Crystal, Symmetry, Theory, Bulk modulus [GPa]
AlIn, P4/mmm, LDA, 57
SiGe7, P-43m, GFN1-xTB (tight binding), 69